1. the gas-phase dissociative electron attachment e⁻ + Zn(OH)(hfac) → Zn(OH)⁻ + hfac, hfac: hexafluoroacetylacetonato: PBE0-D3(BJ)//ωB97X-D3(BJ) (remark: not checked against measurements) thermodynamic energy threshold E_thr at 0 K 2.71 eV